{"compound": "Br4CrCu", "space_group": "P2/m", "system": "S_Br center (next to 1 Cr and 2 Cu), on 1 of 16 sublattice sites", "method": "vdW-DF-cx", "density of electronic states g(E) within roughly 0.4 eV on either side of the Fermi level [states/eV per atom]": 0.518, "DOS spin polarization near EF [%]": 65.75, "total spin moment per cell [μ_B]": 11, "largest atomic spin magnetic moment [μ_B]": 3.067}
{"compound": "NbC", "space_group": "P63/mmc", "method": "PBE", "density of electronic states g(E) within roughly 0.2 eV on either side of the Fermi level [states/eV per atom]": 0.463, "average vF [10⁵ m/s]": 5.814}
{"compound": "Ge2NiZr", "space_group": "Pmn21", "system": "(100) surface, film thickness 5.9 Å", "method": "RPBE", "density of electronic states g(E) within roughly 0.2 eV on either side of the Fermi level [states/eV per atom]": 0.575}
{"compound": "BiSbTe3", "system": "neutral Te_Bi center in a sheet, 20-atom host supercell, chemical potentials taken from the elemental phases", "method": "PET-OMat-S (machine-learned potential)", "energy of formation [eV]": 1.06}
{"compound": "Si4TaTi", "space_group": "Amm2", "system": "(010) surface, film thickness 5.3 Å", "method": "BLYP", "remark": "doubtful: it includes the strain energy of another functional's geometry", "surface energy per unit area [J/m²]": 1.32}
{"compound": "tetragonal SiS2", "space_group": "I-42d", "system": "(110) surface, 7.8 Å film", "method": "r2SCAN", "computed lowest direct band-gap energy E_dir [eV]": 2.750}
{"compound": "ordered Sc0.75Al0.25N", "space_group": "C2/m", "system": "(010) surface, film thickness 6.2 Å", "method": "PBEsol", "mean NN distance [Å]": 1.982, "vertical distance between the film's topmost and bottommost nuclei [Å]": 4.591, "minimum nearest-neighbour distance [Å]": 1.892}
{"compound": "HfS4Sn", "space_group": "Imma", "system": "(110) surface, film thickness 10.3 Å", "method": "vdW-DF", "electron affinity χ [eV]": 4.99}